Computed values

r2SCAN run on Sc-Rh-Pd-In compound Sc5Rh2PdIn2 (P4/mbm) finished: Sc 3d PDOS per atom integrated over occupied states = 1.8, occupied Sc 3d band center relative to the Fermi level = -2.09 eV, Rh 4d PDOS per atom integrated over occupied states = 8.4, occupied Rh 4d band center relative to the Fermi level = -2.88 eV, Pd 4d PDOS per atom integrated over occupied states = 9.3, occupied Pd 4d band center relative to the Fermi level = -3.66 eV
r2SCAN run on MoCoNi3 (Cm) finished: magnetisation μ_0M = 0.44 T, spin polarisation at the Fermi level = -59 %